Computed values

Calculations on the gas-phase dissociation MoCl4(OEt)⁻ → MoCl4⁻ + OEt with ωB97M-V//ωB97X-D3(BJ) (remark: not checked against measurements; a structure keeps a stray imaginary mode) yield a D(0 K) of 3.01 eV.
Calculations on the gas-phase dissociation CuF(NH2)⁺ → Cu(NH2) + F⁺ with ωB97M-V//ωB97X-D3(BJ) (remark: not checked against measurements; the double hybrid and the other functionals disagree; a ground state's spin is unsure) yield a D(0 K) of 11.79 eV.
With ωB97M-V//ωB97X-D3(BJ), we obtain for the gas-phase dissociation Ir(acac)(CO)⁻ → Ir(CO) + acac⁻ (acac: acetylacetonato) (remark: not checked against measurements) a D(0 K) of 2.37 eV.
With ωB97M-V//ωB97X-D3(BJ), we obtain for the Ta(CF₃)F₃ + F⁺ dissociation channel of isolated Ta(CF₃)F₄⁺ (remark: not checked against measurements) a D(0 K) of 13.50 eV.
With ωB97M-V//ωB97X-D3(BJ), we obtain for the gas-phase dissociation iPr-fmd⁻ → (CH3)2CHNCNCH(CH3)2⁻ + H (parent molecule: the neutral radical of the N,N'-diisopropylformamidinato ligand) (remark: not checked against measurements) a D(0 K) of 3.88 eV.
With ωB97M-V//ωB97X-D3(BJ), we obtain for the gas-phase dissociation WCp(CO)2⁻ → WCp(CO)⁻ + CO (remark: not checked against measurements; a ground state's spin is unsure; spin-contaminated) a D(0 K) of 2.83 eV.
With ωB97M-V//ωB97X-D3(BJ), we obtain for the gas-phase dissociation GeCl2(NEt2)⁻ → GeCl(NEt2)⁻ + Cl (remark: not checked against measurements) a D(0 K) of 4.49 eV.
With ωB97M-V//ωB97X-D3(BJ), we obtain for bond cleavage in gaseous MoCl₃(NH₂)⁻ yielding MoCl₂(NH₂)⁻ and a neutral Cl atom (remark: not checked against measurements) a D(0 K) of 4.26 eV.
With ωB97M-V//ωB97X-D3(BJ), we obtain for cleavage of free Mg(NCO)₂⁺ into Mg(NCO) and NCO with the charge remaining on Mg(NCO) (remark: not checked against measurements) a D(0 K) of 1.89 eV.
With ωB97M-V//ωB97X-D3(BJ), we obtain for the gas-phase dissociation SiClBr3⁻ → SiClBr2⁻ + Br (remark: not checked against measurements) a D(0 K) of 1.78 eV.
With ωB97M-V//ωB97X-D3(BJ), we obtain for the gas-phase reaction CBr₂I₂⁻ → CBr₂I + I⁻ (remark: not checked against measurements) a D(0 K) of 0.52 eV.
With ωB97M-V//ωB97X-D3(BJ), we obtain for the gas-phase dissociation SnMe(OMe)2⁻ → SnMe(OMe)⁻ + OCH3 (remark: not checked against measurements) a D(0 K) of 3.56 eV.
With ωB97M-V//ωB97X-D3(BJ), we obtain for the gas-phase dissociation AuI2⁺ → AuI + I⁺ (remark: not checked against measurements; a ground state's spin is unsure) a D(0 K) of 3.33 eV.
With ωB97M-V//ωB97X-D3(BJ), we obtain for the gas-phase dissociation Nb(NtBu)Cl⁻ → Nb(NtBu) + Cl⁻ (remark: not checked against measurements; a ground state's spin is unsure) a D(0 K) of 2.62 eV.
With ωB97M-V//ωB97X-D3(BJ), we obtain for SiH₃ neutral loss (B(SiH₃)₂⁻ → B(SiH₃)⁻, gas phase) (remark: not checked against measurements) a D(0 K) of 4.02 eV.
With ωB97M-V//ωB97X-D3(BJ), we obtain for the gas-phase dissociation CH3CHF⁺ → CH3CF + H⁺ (parent molecule: 1-fluoroethyl radical) (remark: not checked against measurements) a D(0 K) of 9.35 eV.